WO3 (P21/c), Br on O's site, on the 4e site with 2 W neighbours at a mean 1.97 Å; HSE (remark: this charge state isn't settled); shortest Br–O separation, defect charge +6: 1.74 Å; Br off-site displacement, q = +6: 2.29 Å; shortest Br–O separation, defect charge +5: 1.76 Å; Br off-site displacement, q = +5: 1.77 Å; shortest Br–O separation, defect charge +3: 2.02 Å; Br off-site displacement, q = +3: 1.25 Å